Simulation summary

Crystal  Space group  Case  Method  Remark  Result
Re_i in amorphous Ru₈₀P₂₀  -  inserted into the largest voids, then relaxed, average over sites  r2SCAN  a learned potential made the glass  Bader charge of Re at the saddle point of the lowest-barrier hop 0.46 e; volume enclosed by the zero-flux surfaces around Re at the lowest-barrier hop's saddle point 14.2 Å³; Re magnetic moment at the saddle point of the easiest hop 0 Bohr magnetons; distance between Re and the closest neighboring atom at the saddle point of the lowest-barrier jump 2.38 angstrom
Ni₃Si (trinickel silicide)  Pm3̄m  Re diffusion via vacancies, on the Ni sublattice, in a pair with one Ni vacancy  r2SCAN  -  Bader atomic charge of rhenium in the transition-state configuration -0.07 e; m_Re at the TS 0.29 Bohr magnetons; saddle-point relaxation volume 4.9 Å³; d_min(Re-Ni) at the TS 2.45 angstrom; d_min(Re-Si) at the TS 2.54 angstrom